Simulation summary

Formula & Space group & Case & Theory & Remark & Work function [eV] \\
\hline
Ir$_{2}$B$_{3}$ & P6$_{3}$/mmc, no. 194 & (10$\bar{1}$0) slab, film 5.4 angstroms in thickness & r2SCAN+D3(BJ)-ATM & doubtful & 5.22 \\
Po & R$\bar{3}$m, no. 166 & (0001) slab, film 12.6 angstroms in thickness & SG4 & - & 4.28 \\
LaRhAgGa2 & P4/nmm & (100) surface, 6.5 Å film & HSE06 hybrid DFT & - & 3.63 \\
CoPt$_{2}$Ni$_{4}$ & C2/m, no. 12 & (110) slab, film 10.0 angstroms in thickness & r2SCAN meta-GGA & - & 4.55 \\
Ag$_{8}$In$_{3}$ & C2/m, no. 12 & (100) slab, film 13.5 angstroms in thickness & OFR2 & - & 4.08 \\
TiAl$_{3}$ & - & (111)-oriented film, roughly 9 Å in thickness, outermost Al sites occupied by Ir & v2-sregTM & - & 4.51 \\
Hf2Ta3Si4 & P21/c & (010) surface, 10.2 Å film & DFT (PBEsol) & - & 3.78 \\
Mg3IrAu2 & P4/mmm & (110) surface, 4.4 Å film & optB86b-vdW & - & 3.82 \\